First-principles data

With r2SCAN+rVV10, we obtain for Ti₄RuFe₃ (P4/mmm, #123) a density of states within about 0.2 eV of the Fermi level of 0.221 states/eV per atom.

With r2SCAN meta-GGA, we obtain for a (11-20)-oriented BaMg₂Zn₂Ge₂ surface (R-3m, #166) (6.7 Å film) a density of states within about 0.2 eV of the Fermi level of 0.166 states/eV per atom.

With r2SCAN+rVV10+SOC, we obtain for a (100)-oriented Ta₈Mo surface (I4/mmm, #139) (14.7 Å film) a density of states within about 0.2 eV of the Fermi level of 0.889 states/eV per atom.

With DFT (PBEsol), we obtain for In₂AuCoSb₂ (R-3m, #166) a density of states within about 0.2 eV of the Fermi level of 0.474 states/eV per atom, a shear modulus (Hill average) of 28.91 GPa, a Young's modulus (Hill average) of 78.30 GPa, an elastic constant C11 of 128.9 GPa, an elastic constant C12 of 69.39 GPa and an elastic constant C13 of 69.55 GPa.

Calculations on a (11-20)-oriented BaZnAl₂ surface (R-3m, #166) (6.5 Å film) with HSE06 hybrid DFT yield a density of states within about 0.2 eV of the Fermi level of 0.411 states/eV per atom.

Calculations on the (11-20) surface of Au2InSn (R3m) (4.0 Å film) with r2SCAN meta-GGA (remark: doubtful) yield a density of states within about 0.2 eV of the Fermi level of 0.426 states/eV per atom.

Calculations on a (010)-oriented TaNiGe surface (Pnma, #62) (5.6 Å film) with DFT-LDA yield a density of states within about 0.2 eV of the Fermi level of 0.766 states/eV per atom.

With r2SCAN+SOC, we obtain for a (010)-oriented Sc₄BBr₃Cl₂ surface (C2/m, #12) (7.2 Å film) a density of states within about 0.2 eV of the Fermi level of 0.536 states/eV per atom.

Calculations on a (100)-oriented CeNi₂As₂ surface (P4/nmm, #129) (4.2 Å film) with r2SCAN meta-GGA yield a density of states within about 0.2 eV of the Fermi level of 1.336 states/eV per atom.

With r2SCAN+SOC, we obtain for Ta₅Pd (P4/mmm, #123) a density of states within about 0.2 eV of the Fermi level of 0.933 states/eV per atom.

With r2SCAN meta-GGA, we obtain for a (10-10)-oriented Mg₄Au₃In surface (R-3m, #166) (6.8 Å film) (remark: doubtful: the cells may differ in a second way, such as a distortion that only some of them made, so their differences needn't come from the stated change) a density of states within about 0.2 eV of the Fermi level of 0.344 states/eV per atom.

Calculations on the (110) surface of ZrPd2Ag (P4/mmm) (7.3 Å film) with r2SCAN meta-GGA yield a density of states within about 0.2 eV of the Fermi level of 0.389 states/eV per atom.